At the r2SCAN+rVV10 level, C26H22MnN12 [P-1, No. 2] shows a bulk over shear modulus of 2.74, a longitudinal sound speed of 3.67 km/s, a transverse sound speed of 1.82 km/s, a mean sound speed of 2.04 km/s, a Debye temperature of 281 K and a minimum lattice thermal conductivity of 0.87 W/(m K).